DFT results

GFN1-xTB (tight binding) gives WNbS₂Se₂ (P3m1) (+1.6% biaxial strain in the (0001) plane) an electronic density of states near the Fermi level (within about 0.2 eV) of 0.796 states/eV per atom, a strain energy of 4.886 meV/atom and a mean in-plane stress (negative in compression) of 2.548 GPa.

PBE gives Mg₃Cd₃Zn₂S₈ (C2/m) (at 6 GPa) an atomic volume of 17.4 A^3/atom.

r2SCAN gives SbTaH₈ (Pmmm) an electronic density of states near the Fermi level (within about 0.2 eV) of 0.228 states/eV per atom.

PBEsol predicts that Pb2TiHfO6 (Amm2) (remark: doubtful) has an electron band mass of 0.30 m_e.

PBE predicts that RuIr₃O₈ (R3̄) (remark: without LO-TO splitting) has a highest Γ-point phonon frequency of 669 cm⁻¹.

PBEsol gives Ag₂CoSn (Pm) an electronic density of states near the Fermi level (within about 0.2 eV) of 0.779 states/eV per atom, a spin polarization ratio near the Fermi energy of -54.16 % and a largest single-site spin moment (m_max) of 1.399 Bohr magnetons.

LDA predicts that Sc₂GeSiO₇ (Cm) (at 8 GPa) has a calculated E_gap of 4.51 eV.

PBE gives M'-YTaO₄ (+3% biaxial strain in the (100) plane, other dimensions held) a directional harmonic mean hole mass ⟨1/mh*⟩⁻¹ of 2.377 m_e.

PBEsol predicts that Ag₃CuNi₂Sn₂ (P4̄m2) (-1.6% biaxial strain in the (001) plane) has an atomic volume of 15.3 A^3/atom.

r2SCAN gives ZrRuN₂ (R3̄m) a calculated lowest direct bandgap of 1.020 eV.

PBE gives Cd2Mg3Se2Te3 (Cm) an atomic volume of 32.2 A^3/atom.

PBE predicts that Si6C5Ge (Cm) (+1.5% shear strain between [100] and [010]) has an electronic density of states near the Fermi level (within about 0.4 eV) of 0.086 states/eV per atom, a strain energy of 0.857 meV/atom and a shear stress of 1.483 GPa.

r²SCAN+D3(BJ) gives BiI (Fm3̄m) an electronic density of states near the Fermi level (within about 0.2 eV) of 0.809 states/eV per atom and a mean carrier speed at the Fermi energy of 11.09 10⁵ m/s.

PBE gives Ru₂Co₂PtAl₅ (P4mm) (-2.4% uniaxial strain along [001]) a magnetic moment per atom of 0.03 μB per atom.

MACE-MPA-0 (machine-learned potential) gives Sc2GaAl3N6 (Cm) (+1% uniaxial strain along [100]) an atomic volume of 9.9 A^3/atom.

PBE predicts that Ta₃NbTi₂C₆ (C2) (at 20 GPa) has a cell parameter a of 5.321 Å, a b-axis lattice constant of 9.218 Å, a lattice parameter c of 5.323 Å, a density of 10.84 g/cm^3, a mean nearest-neighbour distance of 2.153 Å and a distance from carbon to the closest atom in its first coordination shell of 2.136 Å.